DFT results

Within GGA-PBEsol, the (001) facet of RhAu8 in I4/mmm, tetragonal (6.1 Å thin film) is found to have a density of electronic states g(E) within roughly 0.2 eV on either side of the Fermi level of 0.655 states/eV per atom.